{"compound": "SnCdGeO2Br2", "space_group": "Cm", "method": "rVV10", "hole mass (harmonic mean over directions) [m_e]": 1.184, "highest zone-centre vibration of the computed cell [cm⁻¹]": 464.1}
{"compound": "Nb2Mg2Se7", "space_group": "C2/m", "method": "MS1", "hole mass (harmonic mean over directions) [m_e]": 0.462}
{"compound": "MgPb3S4", "space_group": "R-3m", "method": "r2SCAN", "hole mass (harmonic mean over directions) [m_e]": 0.214}
{"compound": "SnZrBa2N4", "space_group": "I-4", "method": "mBJ", "hole mass (harmonic mean over directions) [m_e]": 1.104}
{"compound": "TaCs3S2Se2", "space_group": "Fmm2", "method": "EV93", "remark": "doubtful", "hole mass (harmonic mean over directions) [m_e]": 2.434}
{"compound": "Ag2AuTlTiO4", "space_group": "P-42m", "method": "mBEEF", "hole mass (harmonic mean over directions) [m_e]": 1.335}
{"compound": "Cd2SrF6", "space_group": "P-31m", "method": "LDA", "hole mass (harmonic mean over directions) [m_e]": 3.467, "shear modulus (Hill average) [GPa]": 18.94, "Young's modulus (Hill average) [GPa]": 51.85, "elastic constant C11 [GPa]": 110.1, "elastic constant C12 [GPa]": 73.12}
{"compound": "CuInGa4Se8", "space_group": "P-42m", "method": "SG4", "remark": "doubtful", "hole mass (harmonic mean over directions) [m_e]": 0.954}
{"compound": "In3P2As", "space_group": "Imm2", "method": "LDA", "remark": "doubtful: the gap is so narrow that the bands may be inverted", "hole mass (harmonic mean over directions) [m_e]": 0.063}
{"compound": "LaAsO3", "space_group": "R3m", "method": "PBEsol", "remark": "doubtful: two programs disagree under PBEsol", "hole mass (harmonic mean over directions) [m_e]": 3.510}
{"compound": "MgInF3", "space_group": "Pm-3m", "method": "vdW-DF-cx", "hole mass (harmonic mean over directions) [m_e]": 1.394, "shear modulus (Hill average) [GPa]": 39.98, "Young's modulus (Hill average) [GPa]": 102.2, "elastic constant C11 [GPa]": 129.3, "elastic constant C12 [GPa]": 50.63}
{"compound": "Cd2SiGeP4", "space_group": "I-4", "method": "LDA", "hole mass (harmonic mean over directions) [m_e]": 0.237}
{"compound": "TiPbTeO6", "space_group": "P312", "method": "LDA", "hole mass (harmonic mean over directions) [m_e]": 0.641}
{"compound": "Al5As2Sb3", "space_group": "I-4m2", "method": "r2SCAN", "hole mass (harmonic mean over directions) [m_e]": 0.233}
{"compound": "ZnHg2MgCd2S6", "space_group": "Cm", "method": "r2SCAN", "hole mass (harmonic mean over directions) [m_e]": 0.413, "highest zone-centre vibration of the computed cell [cm⁻¹]": 354.4, "energy of mixing from Cd2Hg3ZnS6 and Cd2Mg3ZnS6 in the Cm structure [meV/atom]": 0.609}
{"compound": "CsKMnF2Cl4", "space_group": "I-4m2", "method": "WC", "remark": "doubtful", "hole mass (harmonic mean over directions) [m_e]": 1.406}
{"compound": "Zn7CdS4Se4", "space_group": "P3m1", "method": "PBEsol", "hole mass (harmonic mean over directions) [m_e]": 0.402, "shear modulus (Hill average) [GPa]": 28.35, "Young's modulus (Hill average) [GPa]": 74.71, "elastic constant C11 [GPa]": 107.1, "elastic constant C12 [GPa]": 51.24}
{"compound": "Al4HgSb4S", "space_group": "R3m", "method": "WC", "hole mass (harmonic mean over directions) [m_e]": 0.174}
{"compound": "PbZrBa2O6", "space_group": "I4/m", "method": "r2SCAN+rVV10", "remark": "doubtful", "hole mass (harmonic mean over directions) [m_e]": 1.851}
{"compound": "Mg3Mn2HgS6", "space_group": "P3m1", "method": "vdW-DF", "remark": "not the ground state", "hole mass (harmonic mean over directions) [m_e]": 0.702, "largest spin moment on one atom [μB]": 4.509}
{"compound": "In2YCsI4Br2", "space_group": "P1", "method": "r2SCAN", "hole mass (harmonic mean over directions) [m_e]": 0.948, "highest zone-centre vibration of the computed cell [cm⁻¹]": 175.6, "energy of mixing from CsYIn2Br6 and CsYIn2I6 in the R3 structure [meV/atom]": -3.678}
{"compound": "CdSrBaSb2", "space_group": "Cmc21", "method": "rev-vdW-DF2", "hole mass (harmonic mean over directions) [m_e]": 0.197}
{"compound": "Cs2MnF2Cl4", "space_group": "I4/mmm", "method": "r2SCAN+rVV10", "remark": "doubtful", "hole mass (harmonic mean over directions) [m_e]": 1.341}
{"compound": "Zn2CdBe3Te6", "space_group": "P3m1", "method": "r2SCAN", "hole mass (harmonic mean over directions) [m_e]": 0.405}